Within r2SCAN, an O atom (bonded to 1 In, 2 Ga and 1 Zn; 3.65 Å from the defect) at an O vacancy holding one H (charge -1; as H on metal; the missing O was bonded to 1 In, 1 Ga and 2 Zn; nearest metals Ga at 1.7 Å, Zn at 2.0 Å, Zn at 2.4 Å, In at 3.1 Å and Ga at 3.2 Å) in amorphous InGaZnO4 (remark: not checked against measurements; a learned potential made the glass; it may ionize in a larger cell; metals trap two of the electrons, and in HSE06 such forms are almost never as stable as charge +1; without the cell's charged background, about 0.2 eV higher per unit of positive charge; with the core hole its sign may differ) is found to have an initial-state oxygen 1s core-electron binding energy minus its mean value in the film without defects of 0.34 eV and an initial-state oxygen 1s core-electron binding energy minus that of the same atom without the defect of 0.02 eV.